{"compound": "gas-phase dissociative ionization e⁻ + Ti(NMe2)3(SMe) → Ti(NMe2)3⁺ + SMe + 2 e⁻", "method": "r2SCAN-D4//ωB97X-D3(BJ)", "remark": "not checked against measurements", "thermochemical onset at 0 K [eV]": 8.86}
{"compound": "*CCHCHCO → *CCHCHC + *O over Ir(100)", "method": "r2SCAN+rVV10//rev-vdW-DF2", "remark": "the same calculation in rev-vdW-DF2 missed its lab check", "transition-state energy relative to the adsorbed reactant [eV]": 1.06}
{"compound": "shorted FeCAP made of (001)-oriented Pca21 Hf0.5Zr0.5O2 and Mo(110) electrodes", "system": "8 cation planes thick, ordered alloy, bcc Mo strained to fit the film, abrupt single-domain model, polarization counted from cubic fluorite, with Sr in place of all the outermost cations and 1 O removed for each outermost cation at its top interface, polarized away from the top interface", "method": "PBEsol on r2SCAN+rVV10 geometries", "remark": "the same calculation in HSE06 missed its lab check", "electron barrier height for polarization directed away from the interface [eV]": 1.97, "Schottky barrier for electrons ΦBn (P toward the contact) [eV]": 1.28, "hole Schottky barrier height with polarization pointing away from the interface [eV]": 2.07, "depth of the valence-band maximum below the electrode Fermi level (P toward the interface) [eV]": 2.77}
{"compound": "cubic purple plague", "space_group": "Fm-3m, no. 225", "system": "free-standing (111) nanofilm (thickness 1.04 nm), 9 atomic layers thick, terminated on each side by Al 0.87 Å above the next Au plane before relaxation, current in the [1-21] direction at 300 K", "method": "RPBE on rescaled r2SCAN geometries", "remark": "not checked against measurements", "ballistic Landauer conductance per unit width at μ − EF = -0.2 eV [G₀/nm]": 9.99, "ballistic Landauer conductance per unit width at μ − EF = -0.1 eV [G₀/nm]": 9.21, "ballistic Landauer conductance per unit width at μ − EF = +0.1 eV [G₀/nm]": 9.34, "ballistic Landauer conductance per unit width at μ − EF = +0.2 eV [G₀/nm]": 7.85}